compound; symmetry; system; functional; remark; result
monoclinic AlGa₃N₄; Pm; (0 1 1)-oriented surface; r²SCAN+rVV10; -; γ_surf 2.2 J/m²
Fm3̄m Cu(111) covered by P6₃/mmc ZrNi₃(0001); -; -; r²SCAN+rVV10; -; "W_sep 3.64 J/m²; minimum atom–atom distance between film and substrate 2.33 angstrom; work function of the film minus that of the substrate -0.214 eV"
Pm3̄m LaPb₃(110) covered by Immm Nb₃B₄(101); -; -; r²SCAN+rVV10; -; "W_sep 2.52 J/m²; minimum atom–atom distance between film and substrate 2.63 angstrom; work function of the film minus that of the substrate 0.686 eV"
Cmcm AgCuS(010)/P4̄m2 AlInP₂(001) [zincblende (100)] heterojunction; -; -; r²SCAN+rVV10 with HSE06 band edges; -; "valence band offset ΔEv (positive if lower in the substrate) 0.0813 eV; conduction band offset ΔEc (positive if lower in the substrate) -0.977 eV"
interface between K(110) and Hf-terminated SrHfO₃(101); -; -; r²SCAN+rVV10 with HSE06 band edges; -; φBn 0.880 eV
1L-PdS₂/1L-PtTe₂; -; -; r²SCAN+rVV10; -; "binding energy Eb 16.0 meV/Å²; interfacial distance 3.37 angstrom; interface dipole -0.00171 eV"
P4132 Mo3Al2C(110) on Pm-3m Ca3SnO(110); -; -; r²SCAN+rVV10; this method failed a lab check: work of separation; W_sep 1.96 J/m²
amorphous SiO₂/HfO₂ stack with an oxide layer whose cations are 75% boron and 25% samarium; -; -; DFT-r2SCAN; a learned potential made the glass; "threshold voltage shift ΔVth -0.208 V; thickness increase 2.36 angstrom; formation energy per cation from the crystalline oxide -0.002 eV"
P3̄m1 PtS₂(0001)/I4₁/a ZrGeO₄(112) heterojunction; -; -; r²SCAN+rVV10 with HSE06 band edges; -; "valence band offset ΔEv (positive if lower in the substrate) 2.79 eV; conduction band offset ΔEc (positive if lower in the substrate) -1.83 eV"
interface between Cr(110) and corundum-type In₂O₃(011̄2); -; -; r²SCAN+rVV10; -; film–substrate separation 1.18 angstrom
Cmc2₁ Ge₂ON₂(110) covered by Fm3̄m RbI(110); -; -; r²SCAN+rVV10; -; "W_sep 0.760 J/m²; minimum atom–atom distance between film and substrate 2.59 angstrom; interface dipole -1.14 eV"
Ni(111) on MgO(001) (rock salt structure); -; -; r²SCAN+rVV10 with HSE06 band edges; -; φBn 3.24 eV